Simulation summary

r2SCAN gives Pt2NiCuAl2 (space group No. 160) a DOS near E_F (about ±0.4 eV) of 0.502 states/eV per atom.
LDA gives a neutral Sc-on-Y antisite (site 2 of 2) in La2Y3ScTe6 (space group P-1) (36-atom cell) a DOS near E_F (about ±0.4 eV) of 0.689 states/eV per atom.
r²SCAN+SOC predicts that a Rh-on-Ir substitution in A15 Mo3Ir (on 1 of 8 sublattice sites) has a DOS near E_F (about ±0.4 eV) of 1.047 states/eV per atom.
r2SCAN predicts that LaPdTl (space group No. 157) has a DOS near E_F (about ±0.4 eV) of 0.612 states/eV per atom.
r2SCAN gives CoNi7 (space group No. 187) a DOS near E_F (about ±0.4 eV) of 1.333 states/eV per atom, a spin polarization near the Fermi level of -78.82 % and a largest atomic spin magnetic moment of 2.053 Bohr magnetons.
EV93 predicts that La3Pt3Ge (space group No. 2) has a DOS near E_F (about ±0.4 eV) of 0.755 states/eV per atom.
HSE06 predicts that a neutral missing In atom in CaZnIn (space group No. 62) (calculated in a cell of 24 atoms) has a DOS near E_F (about ±0.4 eV) of 0.371 states/eV per atom.
BEEF-vdW predicts that Sc substituting for Mg in AlB2-type MgB2 (space group P6/mmm) (1 in 24) has a DOS near E_F (about ±0.4 eV) of 0.221 states/eV per atom.
HSE06 gives a Hf-on-La substitution (next to 3 Pt) in La8IrPt5 (space group No. 82) (6.25% Hf substitution) a DOS near E_F (about ±0.4 eV) of 0.626 states/eV per atom.
PBEsol predicts that a B-on-C substitution (site 1 of 2) in Ti4AlC3 (space group No. 194) (16.7% B substitution) has a DOS near E_F (about ±0.4 eV) of 0.384 states/eV per atom.
rev-vdW-DF2 gives TaW3GeSi7 (space group P4mm) a DOS near E_F (about ±0.4 eV) of 0.236 states/eV per atom.
r2SCAN gives substitutional Pt (12-fold site) in β-tungsten (on 1 of 32 sublattice sites) a DOS near E_F (about ±0.4 eV) of 0.456 states/eV per atom.
r²SCAN+D3(BJ)-ATM gives BaAu4Bi (space group No. 216) a DOS near E_F (about ±0.4 eV) of 0.297 states/eV per atom.
PBEsol gives MoIrRh3Ni3 (space group No. 115) a DOS near E_F (about ±0.4 eV) of 1.415 states/eV per atom.
HSE06 gives a N-on-C substitution (next to 3 Nb and 3 V) in TaNb4VC3 (space group No. 156) (on 1 of 12 sublattice sites) a DOS near E_F (about ±0.4 eV) of 0.287 states/eV per atom.
MS1 predicts that a neutral Au vacancy in Ni2AuGa (space group P4/mmm) (32-atom cell) has a DOS near E_F (about ±0.4 eV) of 0.723 states/eV per atom.